Calculated properties

## F2 Np1 O2 (R-3m, rhombohedral), two-dimensional crystal, 1 layer
r2SCAN+rVV10 results
remark: doubtful
work function: 7.58 eV